Simulation summary

* near-interface regular Si–O bond, a-La2O3 on a-SiO2, 2.7 Å into the amorphous SiO2 from interface 1, total charge 0, reaction: Si-O + H2O → Si-OH + H-O: RPBE (remark: one path at one site in one model; not checked against measurements) ΔE_rxn -1.41 eV
* dangling bond of N3≡Si• type near the Si3N4 interface with both polar faces of Al0.25Ga0.75N, 1.0 Å into the amorphous Si3N4 from interface 2, the N face, (000-1), of Al0.25Ga0.75N against Si3N4, total charge 0, reaction: Si-H → bare Si + H on a nearby anion: r2SCAN (remark: one path at one site in one model; not checked against measurements) ΔE_rxn 1.60 eV
* dangling bond of Si3≡Si• type near the Si(001)/HfO2 interface, 0.7 Å into the Si from interface 2, the lower (001) face of Si against HfO2, total charge 0, reaction: Si• + NH3 → Si-NH2 + H: r2SCAN+rVV10 (remark: one path at one site in one model; the released atom ends up bonded, not free; not checked against measurements) ΔE_rxn -0.06 eV
* near-interface Si dangling bond (back bonds: 2 Si, 1 O) in Al2O3 on Si(001), 0.6 Å into the Si from interface 1, the upper (001) face of Si against Al2O3, total charge 0, reaction: Si• + HCl → Si-Cl + H: HSE06 (remark: one path at one site in one model; the released atom ends up bonded, not free; the products have a lower arrangement; not checked against measurements) ΔE_rxn -0.72 eV
* O vacancy near the SiO2/Si(001) interface (model 2), 0.3 Å into the amorphous SiO2 from interface 1, total charge +1, reaction: among the atoms of Si-H-Si, a step that breaks Si-H and forms Si-Si and O-H: HISS (remark: one path at one site in one model; not checked against measurements) ΔE_rxn 1.06 eV
* O vacancy near the amorphous HfO2/amorphous InGa3Zn2O8 interface, 0.7 Å into the amorphous InGa3Zn2O8 from interface 1, total charge 0, reaction: the O vacancy + H2 → 2 H on its cations: r2SCAN+rVV10 (remark: one path at one site in one model; an end point may not be fully relaxed; the products have a lower arrangement; not checked against measurements) ΔE_rxn 1.01 eV
* a Ge dangling bond (backed by three Ge) near the interface of Al2O3 on Ge(001), 0.7 Å into the Ge from interface 1, the upper (001) face of Ge against Al2O3, total charge 0, reaction: Ge-H → bare Ge + H in a nearby bond: HISS (remark: one path at one site in one model; the bonds that change differ from those named; may include a change elsewhere in the stack; not checked against measurements) ΔE_rxn 1.09 eV
* As dangling bond (back-bonded to two Ga and one Al) near the Al2O3/As-terminated GaAs(001) interface, 1.0 Å into the GaAs from interface 2, the lower As-terminated (001) face of GaAs against Al2O3, total charge 0, reaction: As• + H2O → As-OH + H: HISS (remark: one path at one site in one model; the released atom ends up bonded, not free; an end point may not be fully relaxed; the end is hardly a minimum; the path dips below its start; the reactants have a lower arrangement; the products have a lower arrangement; not checked against measurements) ΔE_rxn 1.09 eV